| Formula | Space group | Method | Remark | net magnetic moment μ [Bohr magnetons per atom] | lab value |
|---|---|---|---|---|---|
| Li8Hf7N12 | C2/m | DFT (LDA) | - | 0.00 | - |
| ordered Cd0.25Zn0.75GaSbTe | R3m | r2SCAN+rVV10 | - | 0.00 | - |
| ZnCs2Si4 | Fddd | DFT (r2SCAN) | - | 0.00 | - |
| VAg2RbS4 | Ama2 | r2SCAN+rVV10 | - | 0.00 | - |
| Bi2Al2CdZr11Sr2 | I4/mmm | DFT (PBEsol) | - | 0.00 | - |
| Heusler ZnNi2Ge | - | DFT (PBEsol) | - | 0.00 | - |
| Ta2Te2O11 | Imm2 | DFT (r2SCAN) | - | 0.00 | - |
| Fe3Mn3Si2 | R3m | DFT (r2SCAN) | the magnetic order is undecided | 0.00 | - |
| RuTaO5 | P21/c | DFT (r2SCAN) | - | 0.00 | - |
| Se5S | P1 | r2SCAN+rVV10 | - | 0.00 | - |
| MnC4O5N | C2/c | r2SCAN+rVV10 | - | 0.00 | - |
| CsAgUTeS2 | Cmcm | DFT (r2SCAN) | the magnetic order is undecided | 0.33 | - |
| chalcopyrite In0.5Al0.5As | I-42d | r2SCAN+rVV10 | - | 0.00 | - |
| tetragonal scheelite VBiO4 | - | r2SCAN+U | - | 0.00 | - |
| RhFe2B2 | Cmmm | DFT (r2SCAN) | - | 1.13 | - |
| Ag16PbMg8Ge7Se32 | P-4 | HSEsol | - | 0.00 | - |
| W2N3 | Cm | DFT (r2SCAN) | - | 0.00 | - |
| GaLu5Te4 | C2/m | r2SCAN+rVV10 | - | 0.00 | - |
| Ni2CuO4 | Fd-3m | DFT (r2SCAN) | - | 0.14 | - |
| ThPd5AgLaS8 | Pmm2 | DFT (PBEsol) | - | 0.00 | - |
| TiLu3O6 | Ia-3 | r2SCAN+U | the magnetic order is undecided | 0.10 | - |
| FeInV2O8 | Pnnm | r2SCAN+U | the magnetic order is undecided | 0.42 | - |
| BaTa2Se4 | Pbcn | r2SCAN+rVV10 | - | 0.00 | - |
| AlNiLiI6 | R3 | DFT (r2SCAN) | the magnetic order is undecided | 0.22 | - |
| La2Pb4O11 | P21/c | DFT (r2SCAN) | - | 0.00 | - |
| BaSrMg4N4 | P-3m1 | DFT (r2SCAN) | - | 0.00 | - |
| MgMn2GaSiTe6 | P31c | DFT (r2SCAN) | - | 0.82 | - |
| ordered Cs0.5Li0.5Al2SbTe2 | Imm2 | optB86b-vdW | - | 0.00 | - |
| Ge2Te3 | P-31m | r2SCAN+rVV10 | - | 0.00 | - |
| ordered Mg0.2Hg0.8Te | I-4m2 | r2SCAN+rVV10 | - | 0.00 | - |
| orthorhombic CrBiO3 | - | r2SCAN+U | - | 0.00 | CrBiO3 (C2/c): saturation moment per atom 0.01 μB (in a saturating field, approximate weak net moment of antiferromagnet, below 120 K) |
| Th2Ni11Zn6 | R-3m | DFT (r2SCAN) | - | 0.00 | - |